| crystal | symmetry | case | theory | remark | result |
|---|---|---|---|---|---|
| Hf3Zr2CN4 | I4mm | - | HSE06 | - | density of states within about 0.4 eV of the Fermi energy 0.224 states/eV per atom |
| CaCo2P2 | P3_221, No. 154 | Ru replacing Co (Ru(Co)) (site 2 of 2), sublattice concentration 1/12 | GAM | doubtful: it includes the strain energy of another functional's geometry | substitution energy -0.22 eV |